First-principles data

According to ωB97M-V//ωB97X-D3(BJ), the gas-phase dissociative ionization e⁻ + ZrF4(PMe3) → ZrF4⁺ + PMe3 + 2 e⁻ (remark: not checked against measurements) has a thermochemical threshold energy at 0 K of 14.63 eV.
At the PBE0-D3(BJ)//ωB97X-D3(BJ) level, the gas-phase dissociative electron attachment e⁻ + ZrCpBr2 → ZrBr2 + Cp⁻ (remark: not checked against measurements) shows a thermochemical threshold energy at 0 K of 3.00 eV.
According to r²SCAN-D4//ωB97X-D3(BJ), the gas-phase dissociative electron attachment e⁻ + PH2(NHtBu) → PH2 + NHtBu⁻ (remark: not checked against measurements) has a thermochemical threshold energy at 0 K of 2.13 eV.
At the ωB97M-V//ωB97X-D3(BJ) level, the gas-phase dissociative ionization e⁻ + ZnEt(OtBu) → Zn(OtBu) + C2H5⁺ + 2 e⁻ (remark: not checked against measurements) shows a thermochemical threshold energy at 0 K of 10.98 eV.
According to B2GP-PLYP-D3(BJ)//ωB97X-D3(BJ), the gas-phase dissociative electron attachment e⁻ + SiH2Ph → SiH2⁻ + Ph (remark: not checked against measurements) has a thermochemical threshold energy at 0 K of 2.32 eV.
According to r²SCAN-D4//ωB97X-D3(BJ), the gas-phase dissociative ionization e⁻ + GaMe2(NHtBu) → GaMe(NHtBu) + CH3⁺ + 2 e⁻ (remark: not checked against measurements) has a thermochemical threshold energy at 0 K of 13.13 eV.
According to r²SCAN-D4//ωB97X-D3(BJ), the gas-phase ion-pair formation e⁻ + TiCpMe → TiMe⁺ + Cp⁻ + e⁻ (remark: not checked against measurements) has a thermochemical threshold energy at 0 K of 9.00 eV.
At the PBE0-D3(BJ)//ωB97X-D3(BJ) level, the gas-phase ion-pair formation e⁻ + HfEtCl3 → HfEtCl2⁺ (rearranged) + Cl⁻ + e⁻ (remark: not checked against measurements) shows a thermochemical threshold energy at 0 K of 8.56 eV.